DFT results

Formula  Symmetry  Theory  B0 [GPa]
Nb₄Mn₄Ni₄GaSi₃  P-43m, #215  MACE-MPA-0 (machine-learned potential)  170
Y₂Al₃  Cmcm, #63  r²SCAN  71
Ag₂SbGaTe₄  C2, #5  PET-OMat-S (machine-learned potential)  37
Ba₂PbTe₃  P-3m1, #164  LDA  43